First-principles data

1. breyite (calcium metasilicate), Na dopant on a Ca site (NaCa) (site 3 of 3), 1 out of 6: BLYP net spin magnetisation per cell 1 μ_B, maximum local spin moment 0.420 μ_B
2. Sr2Zr3O8 (C2/m, monoclinic), H dopant on an O site (HO) (site 1 of 3), 1 out of 16: vdW-DF2 net spin magnetisation per cell 0.976 μ_B, maximum local spin moment 0.274 μ_B
3. Ga4Al4N7P (Cm), neutral Ga vacancy (site 2 of 4), 32-atom cell: PBEsol+SOC (remark: doubtful: the moment doesn't fit the electron count, so bands are partly filled on this k-mesh) net spin magnetisation per cell 1.989 μ_B, maximum local spin moment 0.395 μ_B, magnitude of the largest atomic orbital magnetic moment 0.000 μ_B
4. Na2CdSnCl6 (R3), neutral Sn-on-Na antisite (site 2 of 2), 30-atom cell: MS0 (remark: doubtful) net spin magnetisation per cell 1 μ_B